First-principles data

With TASK, we obtain for an O vacancy with added N near the interface of monoclinic HfO2(001) on amorphous SiO2 (0.6 Å into the a-SiO2 from interface 1) (remark: one site in one model; includes a wider rearrangement of the stack; its depth differs with its charge; the same calculation in HSE06 missed its lab check) a Fermi level above the monoclinic HfO2 VBM at which charge states +3 and +2 have equal formation energy of 0.91 eV.